DFT results

Calculations on the lead tin sulfide Pb6SnS7 [R-3, no. 148] with HSE03 yield a computed energy band gap of 0.35 eV. Calculations on scheelite CeGeO4 with SevenNet-0 (machine-learned potential) yield a volume per atom of 12.4 Å³/atom.